Simulation summary

With DFT-PBEsol, we obtain for AlNbO$_4$ [P2$_1$] a m$_e$* of 2.49 m_e.